First-principles data

LaY₂In [Pmm2]; r2SCAN; bulk modulus B 43 GPa
rhombohedral Bi₂Te₃; PET-MAD-S 1.6+D3(BJ) (machine-learned potential); ΔH_f -0.29 eV atom⁻¹ [expt.: formation enthalpy = -77.4 kJ/mol (298 K)]
MgZn₅Se₄Te₂ [P31m]; AM05; volume per atom 25.0 Å³/atom
MnFe₂Ga [Fm-3m]; r2SCAN (remark: not the ground state; doubtful); ΔH_f 0.05 eV atom⁻¹
Mg₂AlNO₂ [Cmc2₁]; HSE06; conduction-band effective mass 0.33 m0
TaVN2 [Pmn21]; rMS-RPBEl; D(E) averaged from about 0.2 eV below to about 0.2 eV above E_F 0.535 states/eV per atom
SrCaPdGa [Amm2]; PBEsol; Poisson's ratio (Hill) 0.293; polycrystalline P-wave velocity 3.482 km/s; transverse wave speed c_T in a polycrystalline solid 1.884 km/s; Θ_D (elastic) 209.6 K
LaLiSTe [R-3m]; r2SCAN; density ρ 4.542 g cm⁻³; mean NN distance 2.827 Å; a 4.715 Å; c-axis length 34.81 Å; average of the 4 shortest interatomic distances from the La site 2.851 Å